Calculated properties

PBEsol gives tetragonal TaMnNi<sub>2</sub> (I4/mmm) (remark: doubtful: two programs disagree under PBEsol) a k at 193 nm of 2.492.